pristine am-Al₂O₃ surface, surface Al atom (bonded to 3 O, and to Cl of the adsorbate; 0.2 Å below the adsorbate-free surface's top heavy atom) beside reacted HfCl4 (split into Cl3Hf (on Al and O) and Cl (on Al)), coverage 0.90 per nm² by r²SCAN ΔSCF on r²SCAN+rVV10 geometries (remark: its lab check passed, but had no case like this; one small patch, and a learned potential made the glass; other products may be lower) -> ΔEB(Al 2p3/2) relative to the substrate line 0.54 eV, initial-state term of ΔEB(Al 2p3/2) relative to the substrate line 0.41 eV, final-state component of the Al 2p3/2 CLS (referenced to the substrate line) 0.13 eV